Crystal  Case  Functional  Remark  Result
zinc blende Al0.75Sc0.25N with Zn on 4.17% of the cation sites and Si on 4.17% of the cation sites  stress-free, one quasi-random Al32Sc12Si2Zn2N48 cell  DFT-LDA  not checked against measurements  lattice constant a 4.455 Å
Al0.75Sc0.25N with 6.25% cation-site Zr doping compensated by 2.08% cation-site vacancies in the layered-hexagonal (h-BN-type) phase, layers held planar  Al32Sc12Zr3N48 SQS supercell, one configuration, coherent with wurtzite (0001) at -3% biaxial strain  DFT (PBEsol)  not checked against measurements  lattice constant a 3.185 Å; lattice constant c 4.650 Å
layered hexagonal (held flat) GaN with Mg on 4.17% of the cation sites and Ge on 4.17% of the cation sites  stress-free, one quasi-random Ga44Mg2Ge2N48 cell  r2SCAN+rVV10  not checked against measurements  lattice constant a 3.310 Å; lattice constant c 4.675 Å
wz-ZnS with a cation-site Mg concentration of 25%  cell and ions relaxed to zero stress, single Zn36Mg12S48 SQS cell  r2SCAN+rVV10  not checked against measurements  lattice constant a 3.846 Å; lattice constant c 6.284 Å